Computed values

With BEEF-vdW, we obtain for AlGaMg6 [P4/mmm, #123] (remark: doubtful) a N(E) within ~0.4 eV of EF of 0.377 states/eV per atom.
With HSE06 hybrid DFT, we obtain for Au2Mg2Ca [P2/m, #10] a N(E) within ~0.4 eV of EF of 0.390 states/eV per atom.
Calculations on Pt3TeS2Se3 [P3m1] with r2SCAN+D3(BJ) (remark: doubtful) yield a N(E) within ~0.4 eV of EF of 0.211 states/eV per atom.
Calculations on PuH3 (plutonium(III) hydride) [P-3m1, #164] with TM yield a N(E) within ~0.4 eV of EF of 0.626 states/eV per atom and a maximum local spin moment of 4.784 μB.
With PBEsol+U+SOC, we obtain for AuIn2 [Fm-3m] (remark: doubtful) a N(E) within ~0.4 eV of EF of 0.309 states/eV per atom.
Calculations on Ag5In3 [Amm2, #38] with r2SCAN meta-GGA yield a N(E) within ~0.4 eV of EF of 0.253 states/eV per atom and a mixing enthalpy (reference states: Ag and In, both in space group P63/mmc) of -43.90 meV atom⁻¹.
With HSE06+D3(BJ), we obtain for lanthanum at the hafnium position (next to 6 Se) in SnHf2Se4Te2 [P3m1, #156] (1/8 substitution) a N(E) within ~0.4 eV of EF of 0.150 states/eV per atom.
With SG4, we obtain for Cu3Pt2Ba [P6/mmm, #191] a N(E) within ~0.4 eV of EF of 0.426 states/eV per atom.
Calculations on CuNb2C [P6_3/mmc, #194] with r2SCAN+D3(BJ)-ATM yield a N(E) within ~0.4 eV of EF of 0.621 states/eV per atom.
With HSE06 hybrid DFT, we obtain for cadmium at the aluminum position (next to 4 Co and 4 Ni) in Al4Ni3Co [Pmmm, #47] (1/16 substitution) a N(E) within ~0.4 eV of EF of 0.326 states/eV per atom.
With DFT (PBEsol), we obtain for AgAu4Ba2Si3 [P-4m2, #115] a N(E) within ~0.4 eV of EF of 0.410 states/eV per atom.
With PBEsol+SOC, we obtain for SrZn2Al6 [P4/mmm] a N(E) within ~0.4 eV of EF of 0.416 states/eV per atom.